Simulation summary

Compound, System, Method, Remark, Result
vapor-phase ligand metathesis of SiF4 with Al(CH3)2Cl giving SiClF3 and Al(CH3)2F, -, transition-state theory with Eckart tunneling on r²SCAN-D4//ωB97X-D3(BJ), not checked against measurements, "log10 of the rate constant in cm³ molecule⁻¹ s⁻¹ (100 °C, high-pressure limit) -17.4; log10 of the rate constant in cm³ molecule⁻¹ s⁻¹ (200 °C, high-pressure limit) -16.8; log10 of the rate constant in cm³ molecule⁻¹ s⁻¹ (300 °C, high-pressure limit) -16.4; log10 of the rate constant in cm³ molecule⁻¹ s⁻¹ (400 °C, high-pressure limit) -16.1"
the gas-phase reaction Ru(tmm)(CO)2 + Si(OH)(CH3)(OSiH3)2 → RuH(OSi(CH3)(OSiH3)2)(tmm)(CO)2, second reactant: a molecular model of a silanol beside a methyl; surface modeled: a low-k organosilicate; tmm: trimethylenemethane, transition-state theory with Eckart tunneling on PBE0-D3(BJ)//ωB97X-D3(BJ), "not checked against measurements; in ωB97M-V at 300 °C it's limited by the product's own Gibbs energy, so only an upper bound; the pair has a much lower bound form, so the molecule may stay on the site instead; a species has a lower, rearranged form; needs a change of spin, so may be far slower; a species is a high-lying triplet, not what would really form", "log10 of the rate constant in cm³ molecule⁻¹ s⁻¹ (100 °C, singlet path, high-pressure limit) -35.5; log10 of the rate constant in cm³ molecule⁻¹ s⁻¹ (200 °C, singlet path, high-pressure limit) -31.2; log10 of the rate constant in cm³ molecule⁻¹ s⁻¹ (300 °C, singlet path, high-pressure limit) -28.4; log10 of the rate constant in cm³ molecule⁻¹ s⁻¹ (400 °C, singlet path, high-pressure limit) -26.3"
gas-phase reaction of TaCl5 with (CH3)2NNH2 to form Ta(CH3N(CH3)NH)Cl4 by proton transfer and HCl elimination, -, transition-state theory with Eckart tunneling on PW6B95-D3(BJ)//ωB97X-D3(BJ), the same calculation in ωB97M-V missed its lab check on rates, "log10 of the rate constant in cm³ molecule⁻¹ s⁻¹ (100 °C, high-pressure limit) -15.0; log10 of the rate constant in cm³ molecule⁻¹ s⁻¹ (200 °C, high-pressure limit) -15.0; log10 of the rate constant in cm³ molecule⁻¹ s⁻¹ (300 °C, high-pressure limit) -15.0; log10 of the rate constant in cm³ molecule⁻¹ s⁻¹ (400 °C, high-pressure limit) -15.0"
addition reaction WOF4 + SiH4 → W(SiH3)(OH)F4 in the gas phase, -, transition-state theory with Eckart tunneling on CCSD(T)//ωB97X-D3(BJ), "not checked against measurements; may be far slower at low pressure; its basis overbinds saddles with such heavy atoms, so the barrier is probably too low", "log10 of the rate constant in cm³ molecule⁻¹ s⁻¹ (100 °C, high-pressure limit) -43.0; log10 of the rate constant in cm³ molecule⁻¹ s⁻¹ (200 °C, high-pressure limit) -36.7; log10 of the rate constant in cm³ molecule⁻¹ s⁻¹ (300 °C, high-pressure limit) -32.5; log10 of the rate constant in cm³ molecule⁻¹ s⁻¹ (400 °C, high-pressure limit) -29.5"
gas-phase reaction HfCpCl3 + SiH3OH → Hf(OSiH3)CpCl2 + HCl, "second reactant: a molecular model of a lone silanol, in its smallest model; surface modeled: silica", transition-state theory with Eckart tunneling on ωB97M-V//ωB97X-D3(BJ), not checked against measurements, "log10 of the rate constant in cm³ molecule⁻¹ s⁻¹ (100 °C, high-pressure limit) -16.9; log10 of the rate constant in cm³ molecule⁻¹ s⁻¹ (200 °C, high-pressure limit) -16.6; log10 of the rate constant in cm³ molecule⁻¹ s⁻¹ (300 °C, high-pressure limit) -16.4; log10 of the rate constant in cm³ molecule⁻¹ s⁻¹ (400 °C, high-pressure limit) -16.3"
gas-phase conversion of MoO2Br2 to MoO2BrI via protonolysis by HI with release of HBr, -, transition-state theory with Eckart tunneling on r²SCAN-D4//ωB97X-D3(BJ), the same calculation in ωB97M-V missed its lab check on rates, "log10 of the rate constant in cm³ molecule⁻¹ s⁻¹ (100 °C, high-pressure limit) -20.1; log10 of the rate constant in cm³ molecule⁻¹ s⁻¹ (200 °C, high-pressure limit) -18.7; log10 of the rate constant in cm³ molecule⁻¹ s⁻¹ (300 °C, high-pressure limit) -17.7; log10 of the rate constant in cm³ molecule⁻¹ s⁻¹ (400 °C, high-pressure limit) -17.0"
gas-phase protolysis Ir(EtCp)(chd) + HCOOH → Ir(HCOO)(chd) + EtCpH, "EtCpH: 1-ethylcyclopentadiene, chd: 1,3-cyclohexadiene", transition-state theory with Eckart tunneling on ωB97M-V//ωB97X-D3(BJ), this method missed its lab check on rates, "log10 of the rate constant in cm³ molecule⁻¹ s⁻¹ (100 °C, high-pressure limit) -35.3; log10 of the rate constant in cm³ molecule⁻¹ s⁻¹ (200 °C, high-pressure limit) -31.1; log10 of the rate constant in cm³ molecule⁻¹ s⁻¹ (300 °C, high-pressure limit) -28.3; log10 of the rate constant in cm³ molecule⁻¹ s⁻¹ (400 °C, high-pressure limit) -26.3"
vapor-phase ligand metathesis of HfCl4 with Zn(C2H5)2 giving Hf(C2H5)Cl3 and Zn(C2H5)Cl, -, transition-state theory with Eckart tunneling on r²SCAN-D4//ωB97X-D3(BJ), "not checked against measurements; part of the path wasn't followed, so the barrier may be higher; overstated, as the saddle lies below the reactants", "log10 of the rate constant in cm³ molecule⁻¹ s⁻¹ (100 °C, high-pressure limit) -13.2; log10 of the rate constant in cm³ molecule⁻¹ s⁻¹ (200 °C, high-pressure limit) -13.7; log10 of the rate constant in cm³ molecule⁻¹ s⁻¹ (300 °C, high-pressure limit) -14.0; log10 of the rate constant in cm³ molecule⁻¹ s⁻¹ (400 °C, high-pressure limit) -14.2"
the gas-phase reaction MoOCl4 + SiH3OH → Mo(OSiH3)(OH)Cl4, "second reactant: a molecular model of a lone silanol, in its smallest model; surface modeled: silica", transition-state theory with Eckart tunneling on PBE0-D3(BJ)//ωB97X-D3(BJ) (ωB97X-V for some structures), not checked against measurements, "log10 of the rate constant in cm³ molecule⁻¹ s⁻¹ (100 °C, high-pressure limit) -26.9; log10 of the rate constant in cm³ molecule⁻¹ s⁻¹ (200 °C, high-pressure limit) -24.4; log10 of the rate constant in cm³ molecule⁻¹ s⁻¹ (300 °C, high-pressure limit) -22.6; log10 of the rate constant in cm³ molecule⁻¹ s⁻¹ (400 °C, high-pressure limit) -21.4"
addition reaction MoOCl4 + NH3 → Mo(NH2)(OH)Cl4 in the gas phase, -, transition-state theory with Eckart tunneling on ωB97M-V//ωB97X-D3(BJ), not checked against measurements; may be far slower at low pressure, "log10 of the rate constant in cm³ molecule⁻¹ s⁻¹ (100 °C, high-pressure limit) -35.3; log10 of the rate constant in cm³ molecule⁻¹ s⁻¹ (200 °C, high-pressure limit) -30.7; log10 of the rate constant in cm³ molecule⁻¹ s⁻¹ (300 °C, high-pressure limit) -27.7; log10 of the rate constant in cm³ molecule⁻¹ s⁻¹ (400 °C, high-pressure limit) -25.5"
reaction AlH(CH3)2(g) + SiH2Cl2(g) → Al(SiHCl2)(CH3)2(g) + H2(g), -, transition-state theory with Eckart tunneling on ωB97M-V//ωB97X-D3(BJ), not checked against measurements, "log10 of the rate constant in cm³ molecule⁻¹ s⁻¹ (100 °C, high-pressure limit) -29.4; log10 of the rate constant in cm³ molecule⁻¹ s⁻¹ (200 °C, high-pressure limit) -26.3; log10 of the rate constant in cm³ molecule⁻¹ s⁻¹ (300 °C, high-pressure limit) -24.3; log10 of the rate constant in cm³ molecule⁻¹ s⁻¹ (400 °C, high-pressure limit) -22.8"
the gas-phase addition VOCl3 + BH3 → VH(BH2O)Cl3, -, transition-state theory with Eckart tunneling on ωB97M-V//ωB97X-D3(BJ), "not checked against measurements; one step's saddle wasn't found in DFT; overstated, as the saddle lies below the reactants; may be far slower at low pressure", "log10 of the rate constant in cm³ molecule⁻¹ s⁻¹ (100 °C, high-pressure limit) -13.0; log10 of the rate constant in cm³ molecule⁻¹ s⁻¹ (200 °C, high-pressure limit) -13.1; log10 of the rate constant in cm³ molecule⁻¹ s⁻¹ (300 °C, high-pressure limit) -13.1; log10 of the rate constant in cm³ molecule⁻¹ s⁻¹ (400 °C, high-pressure limit) -13.1"
gas-phase ligand exchange NbH3Cp2 + Al(CH3)3 → NbH2(CH3)Cp2 + AlH(CH3)2, -, transition-state theory with Eckart tunneling on ωB97M-V//ωB97X-D3(BJ), not checked against measurements, "log10 of the rate constant in cm³ molecule⁻¹ s⁻¹ (100 °C, high-pressure limit) -31.8; log10 of the rate constant in cm³ molecule⁻¹ s⁻¹ (200 °C, high-pressure limit) -28.3; log10 of the rate constant in cm³ molecule⁻¹ s⁻¹ (300 °C, high-pressure limit) -26.0; log10 of the rate constant in cm³ molecule⁻¹ s⁻¹ (400 °C, high-pressure limit) -24.4"
gas-phase oxidative-addition pathway from RhCl(CO)2 + CH4 to RhH(CH3)Cl(CO)2, -, transition-state theory with Eckart tunneling on r²SCAN-D4//ωB97X-D3(BJ), the same calculation in ωB97M-V missed its lab check on rates; may be far slower at low pressure, "log10 of the rate constant in cm³ molecule⁻¹ s⁻¹ (100 °C, high-pressure limit) -20.9; log10 of the rate constant in cm³ molecule⁻¹ s⁻¹ (200 °C, high-pressure limit) -19.2; log10 of the rate constant in cm³ molecule⁻¹ s⁻¹ (300 °C, high-pressure limit) -18.0; log10 of the rate constant in cm³ molecule⁻¹ s⁻¹ (400 °C, high-pressure limit) -17.2"
gas-phase reaction MoO2Br2 + Si(NH2)(OSiH3)3 → MoO2(NHSi(OSiH3)3)Br + HBr, second reactant: a molecular model of an amino group on oxide; surface modeled: silicon oxynitride, transition-state theory with Eckart tunneling on PW6B95-D3(BJ)//ωB97X-D3(BJ), "not checked against measurements; another of the model's groups binds in the highest saddle, which may lie too low", "log10 of the rate constant in cm³ molecule⁻¹ s⁻¹ (100 °C, high-pressure limit) -22.7; log10 of the rate constant in cm³ molecule⁻¹ s⁻¹ (200 °C, high-pressure limit) -21.6; log10 of the rate constant in cm³ molecule⁻¹ s⁻¹ (300 °C, high-pressure limit) -20.9; log10 of the rate constant in cm³ molecule⁻¹ s⁻¹ (400 °C, high-pressure limit) -20.3"
reaction NbF5(g) + Si2Cl6(g) → Nb(SiCl3)F4(g) + SiCl3F(g), -, transition-state theory with Eckart tunneling on PBE0-D3(BJ)//ωB97X-D3(BJ), not checked against measurements, "log10 of the rate constant in cm³ molecule⁻¹ s⁻¹ (100 °C, high-pressure limit) -33.6; log10 of the rate constant in cm³ molecule⁻¹ s⁻¹ (200 °C, high-pressure limit) -29.7; log10 of the rate constant in cm³ molecule⁻¹ s⁻¹ (300 °C, high-pressure limit) -27.2; log10 of the rate constant in cm³ molecule⁻¹ s⁻¹ (400 °C, high-pressure limit) -25.3"
vapor-phase ligand metathesis of IrH(CO)4 with Al(CH3)3 giving Ir(CH3)(CO)4 and AlH(CH3)2, -, transition-state theory with Eckart tunneling on r²SCAN-D4//ωB97X-D3(BJ), not checked against measurements, "log10 of the rate constant in cm³ molecule⁻¹ s⁻¹ (100 °C, high-pressure limit) -39.5; log10 of the rate constant in cm³ molecule⁻¹ s⁻¹ (200 °C, high-pressure limit) -34.3; log10 of the rate constant in cm³ molecule⁻¹ s⁻¹ (300 °C, high-pressure limit) -30.8; log10 of the rate constant in cm³ molecule⁻¹ s⁻¹ (400 °C, high-pressure limit) -28.4"
the gas-phase ligand exchange Ir(EtCp)(chd) + AlCl3 → Ir(chd)Cl + Al(EtCp)Cl2, "chd: 1,3-cyclohexadiene", transition-state theory with Eckart tunneling on r²SCAN-D4//ωB97X-D3(BJ), "not checked against measurements; in ωB97M-V at 300 °C it's limited by the products' separation, so only an upper bound", "log10 of the rate constant in cm³ molecule⁻¹ s⁻¹ (100 °C, high-pressure limit) -27.3; log10 of the rate constant in cm³ molecule⁻¹ s⁻¹ (200 °C, high-pressure limit) -23.2; log10 of the rate constant in cm³ molecule⁻¹ s⁻¹ (300 °C, high-pressure limit) -20.6; log10 of the rate constant in cm³ molecule⁻¹ s⁻¹ (400 °C, high-pressure limit) -18.7"
the gas-phase reaction Ru(C2H5)Cp(CO)2 + cyclo[NHSiH2NHSiH2] → Ru(NHSiH2NHSiH2CH2CH3)Cp(CO)2, second reactant: a molecular model of a silazane ring of two Si; surface modeled: silicon nitride, transition-state theory with Eckart tunneling on PW6B95-D3(BJ)//ωB97X-D3(BJ), not checked against measurements; a structure keeps a stray imaginary mode, "log10 of the rate constant in cm³ molecule⁻¹ s⁻¹ (100 °C, high-pressure limit) -44.5; log10 of the rate constant in cm³ molecule⁻¹ s⁻¹ (200 °C, high-pressure limit) -38.4; log10 of the rate constant in cm³ molecule⁻¹ s⁻¹ (300 °C, high-pressure limit) -34.5; log10 of the rate constant in cm³ molecule⁻¹ s⁻¹ (400 °C, high-pressure limit) -31.7"
gas-phase oxidative-addition pathway from PtCl2(CO) + CH3CH2I to Pt(C2H5)Cl2I(CO), -, transition-state theory with Eckart tunneling on PBE0-D3(BJ)//ωB97X-D3(BJ), the same calculation in ωB97M-V missed its lab check on rates; may be far slower at low pressure; the pair may be trapped as a complex; backside and radical paths weren't searched, "log10 of the rate constant in cm³ molecule⁻¹ s⁻¹ (100 °C, high-pressure limit) -15.7; log10 of the rate constant in cm³ molecule⁻¹ s⁻¹ (200 °C, high-pressure limit) -15.5; log10 of the rate constant in cm³ molecule⁻¹ s⁻¹ (300 °C, high-pressure limit) -15.4; log10 of the rate constant in cm³ molecule⁻¹ s⁻¹ (400 °C, high-pressure limit) -15.3"
gas-phase reaction C6H5NH2 + cyclo[OSiH2OSiH2OSiH2] → C6H5NHSiH2OSiH2OSiH2OH, second reactant: a molecular model of a siloxane ring of three Si; surface modeled: silica, transition-state theory with Eckart tunneling on ωB97M-V//ωB97X-D3(BJ), not checked against measurements, "log10 of the rate constant in cm³ molecule⁻¹ s⁻¹ (100 °C, high-pressure limit) -31.6; log10 of the rate constant in cm³ molecule⁻¹ s⁻¹ (200 °C, high-pressure limit) -28.2; log10 of the rate constant in cm³ molecule⁻¹ s⁻¹ (300 °C, high-pressure limit) -25.9; log10 of the rate constant in cm³ molecule⁻¹ s⁻¹ (400 °C, high-pressure limit) -24.3"
the gas-phase ligand exchange Cu(dmap)2 + BH3 → CuH(dmap) + BH2OCH(CH2N(CH3)2)(CH3), dmap: 1-dimethylamino-2-propoxide, transition-state theory with Eckart tunneling on r²SCAN-D4//ωB97X-D3(BJ), "not checked against measurements; in ωB97M-V at 300 °C it's limited by collisions, so only an upper bound; overstated, as the saddle lies below the reactants", "log10 of the rate constant in cm³ molecule⁻¹ s⁻¹ (100 °C, high-pressure limit) -9.2; log10 of the rate constant in cm³ molecule⁻¹ s⁻¹ (200 °C, high-pressure limit) -9.2; log10 of the rate constant in cm³ molecule⁻¹ s⁻¹ (300 °C, high-pressure limit) -9.1; log10 of the rate constant in cm³ molecule⁻¹ s⁻¹ (400 °C, high-pressure limit) -9.2"
the gas-phase protolysis GeH4 + HI → GeH3I + H2, -, transition-state theory with Eckart tunneling on PBE0-D3(BJ)//ωB97X-D3(BJ), the same calculation in ωB97M-V missed its lab check on rates, "log10 of the rate constant in cm³ molecule⁻¹ s⁻¹ (100 °C, high-pressure limit) -32.5; log10 of the rate constant in cm³ molecule⁻¹ s⁻¹ (200 °C, high-pressure limit) -28.1; log10 of the rate constant in cm³ molecule⁻¹ s⁻¹ (300 °C, high-pressure limit) -25.1; log10 of the rate constant in cm³ molecule⁻¹ s⁻¹ (400 °C, high-pressure limit) -23.0"
the gas-phase silylation Ru(C2H5)Cp(CO)2 + SiHCl3 → Ru(SiCl3)Cp(CO)2 + C2H6, -, transition-state theory with Eckart tunneling on ωB97M-V//ωB97X-D3(BJ), "not checked against measurements; part of the path wasn't followed, so the barrier may be higher", "log10 of the rate constant in cm³ molecule⁻¹ s⁻¹ (100 °C, high-pressure limit) -36.2; log10 of the rate constant in cm³ molecule⁻¹ s⁻¹ (200 °C, high-pressure limit) -31.8; log10 of the rate constant in cm³ molecule⁻¹ s⁻¹ (300 °C, high-pressure limit) -28.9; log10 of the rate constant in cm³ molecule⁻¹ s⁻¹ (400 °C, high-pressure limit) -26.8"